Computed values

CuFeF6 (space group R-3)
functional: r²SCAN+U
mean atoms-in-molecules (AIM) basin volume for Cu: 7.0 Å³
mean atoms-in-molecules (AIM) basin volume for Fe: 7.0 Å³
mean atoms-in-molecules (AIM) basin volume for F: 13.5 Å³

Ba6Ga5N (space group R-3c)
functional: r2SCAN meta-GGA
mean atoms-in-molecules (AIM) basin volume for Ba: 31.6 Å³
mean atoms-in-molecules (AIM) basin volume for Ga: 33.9 Å³
mean atoms-in-molecules (AIM) basin volume for N: 19.5 Å³